DFT results

CsLaO2 (space group P63/mmc) / GGA-PBE (remark: doubtful) / directional harmonic mean hole mass ⟨1/mh*⟩⁻¹: 1.562 m_e
CsNaF2 (space group R-3m) / r²SCAN (remark: doubtful) / directional harmonic mean hole mass ⟨1/mh*⟩⁻¹: 2.408 m_e
ordered W0.25Mo0.75S2 (space group No. 63) / PBE+D3(BJ) / directional harmonic mean hole mass ⟨1/mh*⟩⁻¹: 0.700 m_e / ΔE relative to the Pmm2 configuration: -0.568 meV per atom
ZrSiC2 (space group No. 156), +0.8% isotropic strain within the (0001) plane / r²SCAN+D3(BJ)-ATM / directional harmonic mean hole mass ⟨1/mh*⟩⁻¹: 1.287 m_e
AuHO (space group No. 39), -1.6% isotropic strain within the (100) plane / PBE+D3(BJ) (remark: doubtful: the gap is so narrow that the bands may be inverted) / directional harmonic mean hole mass ⟨1/mh*⟩⁻¹: 0.464 m_e
half-Heusler LiCdP / PBE+D3 / directional harmonic mean hole mass ⟨1/mh*⟩⁻¹: 0.167 m_e
ordered Ga0.875Al0.125As (space group No. 8), -1% isotropic strain within the (100) plane / GGA-PBE / directional harmonic mean hole mass ⟨1/mh*⟩⁻¹: 0.069 m_e / elastic strain energy: 2.274 meV per atom / average of the two in-plane principal stresses (tension taken as positive): -1.527 GPa
Pb2HfTiO6 (space group No. 25) / GGA-PBEsol (remark: doubtful) / directional harmonic mean hole mass ⟨1/mh*⟩⁻¹: 0.504 m_e
TiWO5 (space group No. 26), +1% isotropic strain within the (001) plane / GGA-PBE (remark: doubtful) / directional harmonic mean hole mass ⟨1/mh*⟩⁻¹: 4.006 m_e
Mg2Cd3Zn3O8 (space group No. 156), -2.4% uniaxial strain parallel to [0001] / DFT-LDA / directional harmonic mean hole mass ⟨1/mh*⟩⁻¹: 0.713 m_e / elastic strain energy: 2.237 meV per atom / uniaxial normal stress (compression negative): -2.131 GPa
tetragonal PbTiO3 (space group P4mm), at 4 GPa / DFT-LDA / directional harmonic mean hole mass ⟨1/mh*⟩⁻¹: 0.421 m_e
BiSb3S6 (space group No. 160) / PBE+D3(BJ) (remark: doubtful: the gap is so narrow that the bands may be inverted) / directional harmonic mean hole mass ⟨1/mh*⟩⁻¹: 0.275 m_e
B4PN3 (space group No. 215) / GGA-PBEsol / directional harmonic mean hole mass ⟨1/mh*⟩⁻¹: 0.417 m_e
PbSiS4 (space group No. 82), at 1.5 GPa / GLLB-SC / directional harmonic mean hole mass ⟨1/mh*⟩⁻¹: 0.747 m_e
KAgBrI (space group R3m), at 1.5 GPa / GGA-PBE / directional harmonic mean hole mass ⟨1/mh*⟩⁻¹: 0.825 m_e
RuFe3C4 (space group R3) / DFT-LDA (remark: doubtful: the gap is so narrow that the bands may be inverted) / directional harmonic mean hole mass ⟨1/mh*⟩⁻¹: 1.514 m_e
anti-Ruddlesden-Popper Sr4P2O (space group I4/mmm) / GGA-PBE / directional harmonic mean hole mass ⟨1/mh*⟩⁻¹: 0.626 m_e
GeSi2O6 (space group No. 5), +2.4% [001] uniaxial strain, lateral dimensions fixed / GGA-PBEsol (remark: doubtful) / directional harmonic mean hole mass ⟨1/mh*⟩⁻¹: 3.797 m_e
Hf2SnSiO8 (space group I-4m2), -3% biaxial strain in the (001) plane / DFT-LDA / directional harmonic mean hole mass ⟨1/mh*⟩⁻¹: 1.323 m_e / elastic strain energy: 27.40 meV per atom / average of the two in-plane principal stresses (tension taken as positive): -13.14 GPa
RbAu3S2 (space group No. 12) / GGA-PBE (remark: doubtful) / directional harmonic mean hole mass ⟨1/mh*⟩⁻¹: 1.521 m_e
YSc3Al2N6 (space group C2), +2% biaxial strain in the (001) plane, other dimensions held / r²SCAN / directional harmonic mean hole mass ⟨1/mh*⟩⁻¹: 0.416 m_e / elastic strain energy: 14.20 meV per atom / average of the two in-plane principal stresses (tension taken as positive): 9.880 GPa
Mg3Zn5O8 (space group P3m1), +3% uniaxial strain along [1-100] / GGA-PBEsol / directional harmonic mean hole mass ⟨1/mh*⟩⁻¹: 0.763 m_e / elastic strain energy: 4.067 meV per atom / uniaxial normal stress (compression negative): 3.719 GPa
LuGaO3 (space group No. 194), sheared by +2.25% between the [0001] and [11-20] axes / GGA-PBE / directional harmonic mean hole mass ⟨1/mh*⟩⁻¹: 1.183 m_e / elastic strain energy: 2.022 meV per atom / σ_shear: 2.325 GPa
La2Sn2O7 pyrochlore / GGA-PBEsol / directional harmonic mean hole mass ⟨1/mh*⟩⁻¹: 1.066 m_e